Simulation summary

PBEsol+DMFT run on TiAlCo4 (F-43m) finished: largest lasting magnetic moment of any d shell in the paramagnetic regime = 0.336 μB, largest unscreened (instantaneous) d-shell local moment = 1.623 μB, m*/m_band = 1.578
optB86b-vdW run on Sr2Ag3 (Immm), on the lattice of Sr2Pd3 finished: density of states N(E) averaged over approximately E_F ± 0.2 eV = 0.531 states/eV per atom
DFT-PBEsol run on Zn2Al4Ca3 (P-62m) (remark: doubtful) finished: density of states N(E) averaged over approximately E_F ± 0.2 eV = 0.474 states/eV per atom
DFT-PBEsol run on Al3Sc2YN6 (P3m1) (remark: without LO-TO splitting) finished: highest Γ-point phonon frequency = 706 cm-1
rSCAN run on In2AuAg (P-3m1), constrained to the PdAuIn2 lattice finished: density of states N(E) averaged over approximately E_F ± 0.2 eV = 0.383 states/eV per atom, average v_F = 11.13 10⁵ m/s
DFT (r2SCAN) run on AgCu3Nb6 (Amm2) (remark: without LO-TO splitting) finished: highest Γ-point phonon frequency = 250 cm-1
DFT-PBEsol run on Zn2AsBr (P-4m2) finished: elastic constant C33 = 53.52 GPa, elastic constant C44 = 21.41 GPa, ν_H = 0.306, v_L (polycrystal) = 3.858 km/s, transverse sound velocity v_t of the polycrystalline aggregate = 2.038 km/s, elastic-constant Debye temperature T_D = 234.2 K
hybrid DFT (HSE06) run on Ni2Al (Cmc21) finished: enthalpy of formation = -0.31 eV per atom
DFT (LDA) run on CoKCs2H6 (Fm-3m) finished: ν_H = 0.279, v_L (polycrystal) = 3.415 km/s, transverse sound velocity v_t of the polycrystalline aggregate = 1.892 km/s, elastic-constant Debye temperature T_D = 255.7 K
DFT-PBEsol run on Al3Ni2IrY3 (P-62m) finished: electrical resistivity at 300 K = 55.7 μΩ-cm
mBEEF run on Al4N2AsSb (Pmm2) finished: volume per atom = 16.5 Å³/atom
PBEsol+SOC run on NiCo4Sc5 (P4/mmm), +2.4% uniaxial deformation along [100] finished: net spin moment = 0.11 μB/atom
r2SCAN-L run on GaRu2W (Fm-3m) finished: density of states N(E) averaged over approximately E_F ± 0.2 eV = 1.380 states/eV per atom, average v_F = 2.085 10⁵ m/s
r2SCAN+D3(BJ) run on ScAt3 (Cmcm) finished: lowest optical phonon frequency at Γ (imaginary shown as negative) = 18.73 cm-1
r2SCAN+D3(BJ)-ATM run on CaO (calcium oxide), biaxially strained by -1.6% in the (111) plane finished: energy relative to the unstrained structure = 5.702 meV/atom, average in-plane stress (σ_xx + σ_yy)/2 (tensile > 0) = -4.273 GPa
WC run on BiSbIn2S6 (Pm) (remark: doubtful: it includes the strain energy of another functional's geometry) finished: mixing energy relative to BiInS3 and SbInS3 in the P21/m structure = -0.446 meV/atom
r2SCAN+rVV10 run on Ni3Ga (I4/mmm) finished: density of states N(E) averaged over approximately E_F ± 0.2 eV = 1.311 states/eV per atom, average v_F = 1.831 10⁵ m/s
hybrid DFT (HSE06) run on Mg2TiGa (P4/mmm) finished: elastic-constant Debye temperature T_D = 459.5 K
r2SCAN+rVV10 run on W4NiGaC2 (P-6m2) finished: volume per atom = 12.8 Å³/atom
HISS run on SnGe12Si3 (P3m1), -3% biaxial strain in the (0001) plane finished: volume per atom = 21.4 Å³/atom
MN12-SX run on RbCsSc2Se4 (P-6m2) finished: calculated minimum direct band gap = 2.617 eV
PET-OMat-S+D3(BJ) (machine-learned potential) run on β-molybdenum disilicide, biaxially strained by -2.4% in the (10-10) plane finished: energy relative to the unstrained structure = 24.91 meV/atom, average in-plane stress (σ_xx + σ_yy)/2 (tensile > 0) = -13.31 GPa
DFT-PBEsol run on CaBaLi2Sb2 (P-3m1) finished: elastic constant C33 = 62.28 GPa, elastic constant C44 = 30.23 GPa, ν_H = 0.185, v_L (polycrystal) = 4.127 km/s, transverse sound velocity v_t of the polycrystalline aggregate = 2.565 km/s, elastic-constant Debye temperature T_D = 280.3 K
HISS run on InNi4Sc (F-43m) finished: volume per atom = 13.2 Å³/atom
DFT (r2SCAN) run on zinc gallate spinel, at a pressure of 1.5 GPa finished: a = 8.327 angstrom, density = 6.184 g/cc, avg. NN distance r_NN = 1.975 angstrom, smallest first-neighbour distance of gallium = 1.991 angstrom, maximum distance from Ga to its first-shell neighbors = 1.991 angstrom, change in cell volume = -0.747 % [measured: ZnGa2O4 (Fd-3m) at ambient pressure: density 6.1544 g/cm³; ZnGa2O4 (H1_1 (spinel type), Fd-3m) at ambient pressure: a = 8.34 Å (diffraction)]
DFT (r2SCAN) run on BiAgSr (I41md), at a pressure of 1 GPa finished: change in cell volume = -2.300 %
r2SCAN+D3(BJ) run on Zn2Mg3O5 (C2/m), biaxially strained by -0.75% in the (010) plane finished: volume per atom = 9.2 Å³/atom
PET-OMAD-S (machine-learned potential) run on Al4BSb5 (Imm2) finished: volume per atom = 26.5 Å³/atom
MACE-MPA-0 (machine-learned potential) run on ScAsTe (P4/nmm) finished: enthalpy of formation = -0.98 eV per atom
DFT-PBEsol run on CuNiPdSi (I-4m2) finished: lowest optical phonon frequency at Γ (imaginary shown as negative) = 100.2 cm-1
DFT-PBEsol run on NbSi3C4 (R3m) finished: calculated bandgap = 0.00 eV
hybrid DFT (HSE06) run on AlP (aluminum phosphide) (P42/mnm), constrained to the AlAs lattice (remark: without LO-TO splitting) finished: highest Γ-point phonon frequency = 404 cm-1